Simulation summary

Compound, Symmetry, System, Method, Remark, "Initial-state O 1s BE shift vs. pristine bulk (one atom at 3.0 Å from the defect center, lower-valued of 2 distinct environments there) [eV]", "Initial-state O 1s core-level shift (CLS, binding-energy scale) from pristine bulk for one atom in the shell 3.0 Å from the defect center, higher in value of the shell's 2 site classes [eV]", Initial-state O 1s core-level binding energy shift relative to the pristine crystal for an atom 3.1 Å from the defect center [eV], Initial-state O 1s core-level binding energy shift relative to the pristine crystal for an atom 3.2 Å from the defect center [eV], Initial-state O 1s core-level binding energy shift relative to the pristine crystal for an atom 3.7 Å from the defect center [eV], Initial-state O 1s core-level binding energy shift relative to the pristine crystal for an atom 3.8 Å from the defect center [eV]
monoclinic HfO2, P21/c, "W on Hf's site next to Zr on Hf's site, charge +2", r²SCAN, such values missed their lab check, 0.47, 1.39, 0.41, 1.04, 0.42, 0.60